First-principles data

Formula, Space group, System, Theory, Remark, Result, observed
Ba₂NiCd, "R3m, rhombohedral", -, PBEsol, -, wavenumber of the lowest-lying optical phonon at the Brillouin zone centre (negative if imaginary) 46.14 cm^-1, -
ordered Al₀.₆₂₅In₀.₃₇₅, "Amm2, orthorhombic", -, HSE06, -, formation enthalpy 0.18 eV atom⁻¹, -
CoPd₃Si₈, "Pm3̄m, cubic", -, SevenNet-0 (machine-learned potential), without LO-TO splitting, highest Γ-point phonon frequency 363 cm^-1, -
Al₅N₄Sb, "I4̄m2, tetragonal", -, r2SCAN, -, crystal density 3.840 g/cm3; mean nearest-neighbor separation 2.013 Å; lattice parameter along the a axis 3.100 Å; c-axis length 28.14 Å; average distance from the Sb site to its 4 nearest neighbors 3.096 Å, -
MgCuN, P42/mmc, -, LDA, -, calculated band gap 0.00 eV, -
Zn₃Ga₂Se₆, "R3, rhombohedral", -, SG4, -, atomic volume 23.3 A^3/atom, -
rutile-type ZrO2, P42/mnm, at 6 GPa, SCAN, -, calculated band gap 4.18 eV, ZrO2 (phase not stated) at ambient pressure: band gap 5.8 eV (indirect)
AgHg₂GaTe₄, "I4̄2m, tetragonal", biaxially strained by +2.4% in the (001) plane, PET-OMAD-S+D3(BJ) (machine-learned potential), -, wavenumber of the lowest-lying optical phonon at the Brillouin zone centre (negative if imaginary) 13.55 cm^-1, -
Mo4Pd, Fmmm, -, HSE03, -, calculated band gap 0.00 eV, -
rock-salt barium monotelluride, "Fm3̄m, cubic", -, PBEsol, without LO-TO splitting, highest Γ-point phonon frequency 96 cm^-1, -
CaMgBiI, "R3̄m, rhombohedral", -, PET-OMat-S+D3(BJ) (machine-learned potential), -, atomic volume 33.5 A^3/atom, -
PdZn5, P2/m, -, r2SCAN+SOC, -, DOS within ~0.4 eV of E_F 0.233 states/eV per atom, -